DFT results

Within r²SCAN+rVV10//rev-vdW-DF2, adsorbed SiCl₂I on Ni/Si-terminated NiSi(111) (remark: the same calculation in rev-vdW-DF2 missed its lab check) is found to have a formation energy w.r.t. HCl(g) + SiH₄(g) + HI(g) + H₂(g) of -3.82 eV.

Within HISS, O interstitial in amorphous In-Ga-Zn-O (In:Ga:Zn = 2:1:3) (at a site where it rests at charge 0 as a peroxide ion, with O bonded to In at 2.09 Å, In at 2.19 Å, and O bonded to In at 2.20 Å, Zn at 2.24 Å, Fermi level at the conduction band minimum, against ½O2) (remark: a learned potential made the glass; not checked against measurements, and a related check on crystals missed; one site in one model) is found to have an E_f (q = 0) of 0.84 eV and an E_f (q = -2) of -1.76 eV.

Within RPBE//rev-vdW-DF2, the Rh adatom on O/Rh(211) at a precoverage of 7.5 O per nm² (1.07 nm² cell) (remark: the same calculation in rev-vdW-DF2 missed its lab check on clean surfaces) is found to have a formation energy, Rh(s) reference of 0.47 eV and an adsorption energy relative to that on the clean surface (positive = destabilized) of 0.14 eV.

Within optB88-vdW//rev-vdW-DF2, oxygen adatom on the (110) surface of tungsten (remark: the same calculation in rev-vdW-DF2 missed its lab check) is found to have an E_form using H₂O gas and H₂ gas as references of -1.93 eV.

cyclo-C(CH₂CH₃)CH₂CHCHCHCH adsorbed on Mo(321) was studied in r²SCAN+rVV10//rev-vdW-DF2 (remark: the same calculation in rev-vdW-DF2 missed its lab check), where its E_form using CH₄ gas and H₂ gas as references equals 5.51 eV.

adsorbed Hf(NH₂)Cl₂ on Hf/N-terminated HfN(100) was studied in RPBE//rev-vdW-DF2 (remark: the same calculation in rev-vdW-DF2 missed its lab check), where its formation energy referenced to solid Hf and gas-phase HCl, NH₃ and H₂ equals -4.47 eV.

Cl occupying the oxygen site in amorphous 2:1:1 In-Ga-Zn oxide (at an O site originally bonded to Zn at 1.99 Å, Zn at 2.02 Å, In at 2.15 Å, In at 2.17 Å, Fermi level at the conduction band minimum, against ½Cl2 and ½O2) was studied in HSE06 (remark: a learned potential made the glass; not checked against measurements; one site in one model; includes a lasting rearrangement of the glass), where its E_f (q = -1) equals 2.62 eV.

cyclo[C(CCH)CHCHCHCH] adsorbed on Al/Co-terminated CoAl(110) was studied in optB88-vdW//rev-vdW-DF2 (remark: the same calculation in rev-vdW-DF2 missed its lab check), where its E_form using CH₄ gas and H₂ gas as references equals 7.18 eV.

Within DD-PBE0, interstitial fluorine in amorphous InGaZnO₄ (at a site where it rests at charge -1 as a fluoride ion, with F bonded to Zn at 2.11 Å, In at 2.25 Å, In at 2.26 Å, Fermi level at the conduction band minimum, against ½F2) (remark: a learned potential made the glass; not checked against measurements; one site in one model) is found to have an E_f (q = -1) of -3.37 eV.

Within optB88-vdW//rev-vdW-DF2, Ir(cyclo[CCHCHCHCH])(cod) adsorbed on Ir(111) (cod: 1,5-cyclooctadiene) (remark: the same calculation in rev-vdW-DF2 missed its lab check) is found to have a formation energy, ΔE_form, using solid Ir, CH₄ gas and H₂ gas as references of 10.86 eV.

self-trapped holes (a peroxide at charge +2) in amorphous Ga2O3 (on atoms within a few Å of an O site at the top of the valence band, originally bonded to Ga at 1.80 Å, Ga at 1.87 Å, Ga at 2.13 Å, Fermi level at the conduction band minimum, against the perfect film) was studied in r2SCAN (remark: a learned potential made the glass; not checked against measurements, and a related check on crystals missed; one site in one model), where its E_f (q = +2) equals 4.87 eV.

CHCHCHC bound to the silicon-terminated (10-11) face of hexagonal-phase MoSi₂ was studied in r²SCAN+rVV10//rev-vdW-DF2 (remark: the same calculation in rev-vdW-DF2 missed its lab check), where its E_form using CH₄ gas and H₂ gas as references equals 4.78 eV.